Task: estimate the r²SCAN on HSE06 geometries result for the tin-vacancy pair (Sn_Zn–V_Zn) in wurtzite ZnO in No. 186 (charge +1, spin 1/2, about C1 symmetry, nucleus: Zn with 4 O at 1.93 to 2.00 Å, 2.0 Å from the atom with the most spin).
Answer: quadrupole coupling eQVzz/h of ⁶⁷Zn 14.4 MHz and net spin on the atom (in its Voronoi cell) 0.011 electrons